Within r²SCAN, the Nb 3d core level of SrNb2O6 (space group C2/m) (reference: niobium, in space group 229) is found to have a binding energy from the valence band top of 204.42 eV, a binding energy shift of 2.12 eV, an initial state part of the shift of 0.02 eV and a screening part of the shift of 2.10 eV.

Within r²SCAN+rVV10, As2BaMgSr (space group #36) (300 K) is found to have a lattice thermal conductivity (a) of 2.7 W/(m K), a lattice thermal conductivity (b) of 1.4 W/(m K) and a lattice thermal conductivity (c) of 2.1 W/(m K).